Calculated properties

Ba2BiCoO6 in I4/mmm by PBE+U => length of lattice vector a 6.002 Å, c-axis length 8.105 Å
Co2FePd2 in R3m by EAM (force field) => polycrystalline shear modulus in the Voigt-Reuss-Hill approximation 55.74 GPa, E_VRH 151.0 GPa, C11 273.0 GPa, C12 136.6 GPa, C13 114.6 GPa, C33 277.6 GPa
AlGaInN3 in Cc, -0.8% uniaxial strain along [010] by PET-OMAD-S (machine-learned potential) => strain energy 0.537 meV atom⁻¹, stress along the uniaxial loading direction (positive for tension) -1.777 GPa
O2Si in P6222, -2.25% uniaxial strain along [0001], other dimensions held by DFT-LDA => theoretical band gap 5.94 eV [measured: unstrained O2Si (phase not stated): band gap 9.0 eV (300 K)]